DFT-r2SCAN predicts that Ba2P (Fm-3m) has a volume per atom of 37.9 Å3/atom.
r²SCAN+rVV10 predicts that KZnSb (P6_3/mmc) has a maximum eigenvalue of the hole effective-mass tensor of 3.73 m0, a splitting between the top two valence bands at the VBM of 0.00 eV, a minimum CB to CB+1 separation ΔE_min around the CBM of 0.00 eV, a minimum splitting between the top two valence bands near the VBM of 0.00 eV, a heavier-carrier mean m* of 0.34 m0 and a contrast between electron and hole directions of 1.0.
DFT-r2SCAN gives La4AgCd3 (Im-3m) a volume per atom of 29.8 Å3/atom.
DFT-r2SCAN predicts that Na4ZrTi4O12 (P-3) (remark: with a line 100% as strong at 356 cm⁻¹) has a Raman shift of the strongest line from 120 to 400 cm⁻¹ of 300 cm^-1.